titanium tantalum carbide TiTa2C3 in C2/m / DFT-LDA / N(E) within ~0.4 eV of EF: 0.310 states/eV per atom
intermetallic Ni6In5Sn in R32 / DFT (PBEsol) / N(E) within ~0.4 eV of EF: 0.545 states/eV per atom
Ga4Fe4SiGe in C2/m / HSE06 hybrid DFT (remark: not the ground state) / N(E) within ~0.4 eV of EF: 0.320 states/eV per atom / degree of spin polarisation around EF: -4.43 % / max. atomic spin moment ms: 2.790 μ_B
lanthanum silver silicide LaAg2Si2 in Fmmm / DFT (PBEsol) / N(E) within ~0.4 eV of EF: 0.256 states/eV per atom
intermetallic Ti3Zn2Cd in Cmmm / BLYP / N(E) within ~0.4 eV of EF: 1.071 states/eV per atom / degree of spin polarisation around EF: -6.31 % / max. atomic spin moment ms: 0.330 μ_B
Pt4SO3 in I-42m / r2SCAN meta-GGA / N(E) within ~0.4 eV of EF: 0.171 states/eV per atom / polycrystalline shear modulus in the Voigt-Reuss-Hill approximation: 39.99 GPa / Hill Young's modulus EH: 112.0 GPa / highest phonon frequency at q = 0 for the cell used in the calculation: 586.0 cm⁻¹ / energy of mixing ΔE_mix (reference states: PtS and PtO, both in space group P42/mmc): 7.369 meV/atom / polycrystalline Poisson's ratio ν (Hill average): 0.400
hafnium zirconium vanadium nitride Hf3ZrV2N6 in P-6m2, same cell size and shape as Hf3ZrNb2N6 / DFT-LDA / N(E) within ~0.4 eV of EF: 0.544 states/eV per atom
B2Al4N5P in P3m1 / r2SCAN meta-GGA / N(E) within ~0.4 eV of EF: 0.075 states/eV per atom